compound  system  theory  remark  C_Q(¹⁷O) [MHz]
low-density amorphous structure of InGaZnO4 at 5.53 grams per cubic centimetre  O atom (bonded to 1 In and 2 Ga; 3.35 Å from the defect) at an O vacancy holding one H (charge -1; as H on metal; the missing O was bonded to 2 In and 1 Zn; nearest metals Zn at 1.7 Å, In at 1.7 Å, In at 2.3 Å, Zn at 3.2 Å and In at 3.3 Å)  LAK on r2SCAN geometries  such values missed their lab check; a learned potential made the glass; metals trap two of the electrons, and in HSE06 such forms are almost never as stable as charge +1  3.45